With r²SCAN+rVV10, we obtain for a shorted metal-ferroelectric-metal structure of Pca2_1 Hf0.5Zr0.5O2(001) with Ti-terminated TiN(111) as top and bottom electrodes (8 cation planes thick, ordered alloy, rock-salt TiN strained to fit the film, abrupt single-domain model, polarization counted from cubic fluorite, with Ti in place of all the outermost cations at its top interface, polarized toward the top interface, at the interface that the polarization points away from) (remark: not checked against measurements; the film became distorted at an interface) an areal density of contacts from the film's O to the electrode's Ti of 22.7 per nm², a shortest length of contacts from the film's O to the electrode's Ti of 2.08 Å, a mean length of contacts from the film's O to the electrode's Ti of 2.16 Å, an areal density of contacts from the film's Zr to the electrode's Ti of 13.9 per nm², a shortest length of contacts from the film's Zr to the electrode's Ti of 2.90 Å and a mean length of contacts from the film's Zr to the electrode's Ti of 3.47 Å.
Calculations on a shorted capacitor of monoclinic (P21/c) ZrO2 (001) between Ti-ended TiN(111) electrodes (8 cation planes thick, clamped to the polar phase's lattice, twofold axis a along the polar phase's long axis, rock-salt TiN strained to fit the film, abrupt single-domain model, at the wider of its two interfaces) with r²SCAN+rVV10 (remark: not checked against measurements; the film reconstructed here) yield an areal density of contacts from the film's O to the electrode's Ti of 22.5 per nm², a shortest length of contacts from the film's O to the electrode's Ti of 2.02 Å, a mean length of contacts from the film's O to the electrode's Ti of 2.16 Å, an areal density of contacts from the film's Zr to the electrode's Ti of 23.8 per nm², a shortest length of contacts from the film's Zr to the electrode's Ti of 2.86 Å and a mean length of contacts from the film's Zr to the electrode's Ti of 3.28 Å.